Simulation summary

r2SCAN predicts that AgIrSr5 [C2/c] has a mean Bader atomic volume of strontium of 34.8 Å^3, a mean Bader atomic volume of iridium of 67.6 Å^3 and a mean Bader atomic volume of silver of 67.8 Å^3.
r2SCAN predicts that F4SrZn [P21/c] has a mean Bader atomic volume of strontium of 16.7 Å^3, a mean Bader atomic volume of zinc of 8.7 Å^3 and a mean Bader atomic volume of fluorine of 14.4 Å^3.
r²SCAN+rVV10 predicts that C14H14N2O6Sn [C2/c] has a mean Bader atomic volume of nitrogen of 13.5 Å^3, a mean Bader atomic volume of hydrogen of 5.7 Å^3, a mean Bader atomic volume of tin of 14.3 Å^3, a mean Bader atomic volume of carbon of 9.3 Å^3 and a mean Bader atomic volume of oxygen of 16.9 Å^3.
r²SCAN+rVV10 predicts that C4H13N3NiO6V2 [P-1] has a mean Bader atomic volume of nitrogen of 11.6 Å^3, a mean Bader atomic volume of hydrogen of 5.4 Å^3, a mean Bader atomic volume of nickel of 8.8 Å^3, a mean Bader atomic volume of vanadium of 7.7 Å^3, a mean Bader atomic volume of carbon of 7.8 Å^3 and a mean Bader atomic volume of oxygen of 17.2 Å^3.
r²SCAN+rVV10 gives CuTa4S8 [P-1] a mean Bader atomic volume of copper of 13.4 Å^3, a mean Bader atomic volume of tantalum of 12.8 Å^3 and a mean Bader atomic volume of sulfur of 22.0 Å^3.
r²SCAN+U+rVV10 predicts that KCu2MnCl6 [C2/c] has a mean Bader atomic volume of potassium of 19.7 Å^3, a mean Bader atomic volume of copper of 14.5 Å^3, a mean Bader atomic volume of manganese of 13.6 Å^3 and a mean Bader atomic volume of chlorine of 31.0 Å^3.
r2SCAN predicts that CCrV3 [C2/m] has a mean Bader atomic volume of vanadium of 10.8 Å^3, a mean Bader atomic volume of chromium of 14.8 Å^3 and a mean Bader atomic volume of carbon of 10.7 Å^3.
r2SCAN predicts that O8ScSe2Tl [C2/m] has a mean Bader atomic volume of thallium of 31.1 Å^3, a mean Bader atomic volume of scandium of 8.4 Å^3, a mean Bader atomic volume of selenium of 8.4 Å^3 and a mean Bader atomic volume of oxygen of 17.0 Å^3.
r2SCAN predicts that FrPd2O3 [R-3m] has a mean Bader atomic volume of francium of 36.5 Å^3, a mean Bader atomic volume of palladium of 17.7 Å^3 and a mean Bader atomic volume of oxygen of 12.4 Å^3.
r2SCAN gives AsF6Na3 [P21/c] a mean Bader atomic volume of sodium of 8.3 Å^3, a mean Bader atomic volume of arsenic of 10.8 Å^3 and a mean Bader atomic volume of fluorine of 15.9 Å^3.
r2SCAN gives Co3Fe5 [I4/mmm] a mean Bader atomic volume of iron of 11.1 Å^3 and a mean Bader atomic volume of cobalt of 11.9 Å^3.
r2SCAN predicts that red copper oxide (Cu2O) [Imma] has a mean Bader atomic volume of copper of 14.3 Å^3 and a mean Bader atomic volume of oxygen of 10.5 Å^3.
r2SCAN gives MgNi6In5 [Immm] a mean Bader atomic volume of magnesium of 5.5 Å^3, a mean Bader atomic volume of nickel of 14.8 Å^3 and a mean Bader atomic volume of indium of 16.9 Å^3.
r2SCAN predicts that MnNi3Pt12 [P4/mmm] has a mean Bader atomic volume of manganese of 9.4 Å^3, a mean Bader atomic volume of nickel of 9.9 Å^3 and a mean Bader atomic volume of platinum of 16.0 Å^3.
r²SCAN+rVV10 predicts that Na3Pu2Te6Y [C2/m] has a mean Bader atomic volume of sodium of 10.2 Å^3, a mean Bader atomic volume of yttrium of 16.5 Å^3, a mean Bader atomic volume of plutonium of 23.2 Å^3 and a mean Bader atomic volume of tellurium of 48.5 Å^3.
r²SCAN+rVV10 predicts that ScSe8Y6 [Fm-3m] has a mean Bader atomic volume of yttrium of 15.7 Å^3, a mean Bader atomic volume of scandium of 11.7 Å^3 and a mean Bader atomic volume of selenium of 32.9 Å^3.